DFT results

Compound	Space group	Method	me* [m₀]
K2Ca3Si3O10	C2/c	r²SCAN	0.47
BiSb3Se6	P2_1/m	r²SCAN+rVV10	0.22
C10H9BrO2	P-1	r²SCAN+rVV10	2.70
RbCaSb	P4/nmm	r²SCAN+rVV10	0.68
chinleite-(Nd) (NaNd(SO4)2·H2O)	-	r²SCAN	0.59
Cs2HfW3O12	C2	r²SCAN	3.60
AgAt (silver astatide)	F-43m	r²SCAN+rVV10	0.10
CdGaWO5	C2/c	r²SCAN+U	0.46
BaInOsO6	P312	r²SCAN	3.70
Be3Mn4Si3O12S	P-43n	r²SCAN+U	0.47
KScGeTe3	P2_1/m	r²SCAN+rVV10	0.36
Cs3RuOF5	I4mm	r²SCAN	11.00